Simulation summary

Task: estimate the r²SCAN result for the twin boundary on (44-83) in WC-type TaN (remark: a lower structure may exist).
Answer: largest interstitial void radius, measured to the nearest nucleus 2.28 Å